Simulation summary

an O vacancy near the interface of amorphous HfO2 on amorphous In3GaZn2O8, 5.5 Å into the amorphous HfO2 from interface 2, at a site bonded to 3 Hf | TASK (remark: one site in one model; one charge is only metastable; not converged with the cell's size; a lower structure may be missing; the same calculation in HSE06 missed its lab check) | trap energy E_T − E_V for the +2/0 transition, with respect to the a-In3GaZn2O8 valence band: 3.54 eV
interstitial H atom in the vicinity of the a-Al2O3/a-In3GaZn2O8 interface, 0.5 Å into the amorphous In3GaZn2O8 from interface 1, bonded to 1 O at charge +1, bonded to 1 In + 1 Zn at charge -1 | HISS (remark: one site in one model; one charge is only metastable; its depth differs with its charge; the same calculation in HSE06 missed its lab check) | trap energy E_T − E_V for the +1/0 transition, with respect to the a-In3GaZn2O8 valence band: 5.56 eV